DFT (r2SCAN) predicts that Ni₄BiSb₁₂ in #204 has a nearest-neighbour Ni–Sb distance of 2.59 Å and a nearest-neighbour Bi–Sb distance of 3.42 Å.